Compound, Space group, Method, Result
Mg2AgAlS4, "I-42m, #121", PET-OMAD-S+D3(BJ) (machine-learned potential), elastic stiffness c44 25.24 GPa; Poisson's ratio ν_H in the Hill approximation 0.371; polycrystalline longitudinal sound velocity 5.479 km/s; isotropic aggregate V_S 2.479 km/s; Θ_D (elastic) 301.9 K
Ba2CaTe3, "P-3m1, #164", PET-OMAD-S (machine-learned potential), elastic stiffness c44 28.50 GPa; Poisson's ratio ν_H in the Hill approximation 0.253; polycrystalline longitudinal sound velocity 3.442 km/s; isotropic aggregate V_S 1.980 km/s; Θ_D (elastic) 194.6 K
ZrIrCuAl, "F-43m, #216", HSE12s, elastic stiffness c44 46.29 GPa; Poisson's ratio ν_H in the Hill approximation 0.395; polycrystalline longitudinal sound velocity 4.804 km/s; isotropic aggregate V_S 2.001 km/s; Θ_D (elastic) 270.3 K
MgZrGa2, "P4/mmm, #123", PET-OMAD-S (machine-learned potential), elastic stiffness c44 56.31 GPa; Poisson's ratio ν_H in the Hill approximation 0.235; polycrystalline longitudinal sound velocity 4.895 km/s; isotropic aggregate V_S 2.881 km/s; Θ_D (elastic) 366.2 K
MgBePH, P3m1, MACE-MPA-0 (machine-learned potential), elastic stiffness c44 20.77 GPa; Poisson's ratio ν_H in the Hill approximation 0.289; polycrystalline longitudinal sound velocity 6.741 km/s; isotropic aggregate V_S 3.674 km/s; Θ_D (elastic) 529.8 K
Ag5Cu3, "P4/mmm, #123", EAM (force field), elastic stiffness c44 56.53 GPa; Poisson's ratio ν_H in the Hill approximation 0.362; polycrystalline longitudinal sound velocity 4.114 km/s; isotropic aggregate V_S 1.912 km/s; Θ_D (elastic) 257.3 K
SrFe2P2, "I4/mmm, #139", PET-OMAD-S (machine-learned potential), elastic stiffness c44 56.07 GPa; highest zone-center phonon frequency of the computed cell 420.6 1/cm; Poisson's ratio ν_H in the Hill approximation 0.236; polycrystalline longitudinal sound velocity 5.505 km/s; isotropic aggregate V_S 3.236 km/s; Θ_D (elastic) 425.7 K
Ca3SeC3, "P-6m2, #187", SevenNet-l3i5 (machine-learned potential), elastic stiffness c44 22.56 GPa; Poisson's ratio ν_H in the Hill approximation 0.295; polycrystalline longitudinal sound velocity 5.496 km/s; isotropic aggregate V_S 2.962 km/s; Θ_D (elastic) 367.4 K
ScZrZn, P4/nmm, SevenNet-l3i5 (machine-learned potential), elastic stiffness c44 44.10 GPa; Poisson's ratio ν_H in the Hill approximation 0.345; polycrystalline longitudinal sound velocity 4.762 km/s; isotropic aggregate V_S 2.316 km/s; Θ_D (elastic) 282.0 K
NiRhAl2, "P4/mmm, #123", HSE06, elastic stiffness c44 118.2 GPa
Cd7S2Se3Te2, "R3m, #160", PET-OMAD-S (machine-learned potential), elastic stiffness c44 11.54 GPa; Poisson's ratio ν_H in the Hill approximation 0.370; polycrystalline longitudinal sound velocity 3.498 km/s; isotropic aggregate V_S 1.588 km/s; Θ_D (elastic) 174.0 K
ZrAuPb, "P-6m2, #187", PET-OMAD-S (machine-learned potential), elastic stiffness c44 36.63 GPa; highest zone-center phonon frequency of the computed cell 156.3 1/cm; Poisson's ratio ν_H in the Hill approximation 0.370; polycrystalline longitudinal sound velocity 3.334 km/s; isotropic aggregate V_S 1.516 km/s; Θ_D (elastic) 183.6 K
Ba2ZnTe2F2, P-4m2, SevenNet-0 (machine-learned potential), elastic stiffness c44 20.03 GPa; Poisson's ratio ν_H in the Hill approximation 0.324; polycrystalline longitudinal sound velocity 3.184 km/s; isotropic aggregate V_S 1.625 km/s; Θ_D (elastic) 179.5 K
In4BNP4, "R3m, #160", PET-OMAD-S (machine-learned potential), "elastic stiffness c44 31.18 GPa; Poisson's ratio ν_H in the Hill approximation 0.317; theoretical Vickers hardness (H_v, empirical model) 5.022 GPa; polycrystalline longitudinal sound velocity 5.010 km/s; isotropic aggregate V_S 2.594 km/s; Θ_D (elastic) 316.3 K"
Al6N2P3As, "P3m1, #156", MACE-MPA-0 (machine-learned potential), "elastic stiffness c44 36.93 GPa; Poisson's ratio ν_H in the Hill approximation 0.330; theoretical Vickers hardness (H_v, empirical model) 5.838 GPa; polycrystalline longitudinal sound velocity 7.337 km/s; isotropic aggregate V_S 3.698 km/s; Θ_D (elastic) 475.4 K"
YZrP2, R-3m, PET-OMAD-S (machine-learned potential), elastic stiffness c44 99.84 GPa; Poisson's ratio ν_H in the Hill approximation 0.259; polycrystalline longitudinal sound velocity 6.334 km/s; isotropic aggregate V_S 3.612 km/s; Θ_D (elastic) 442.7 K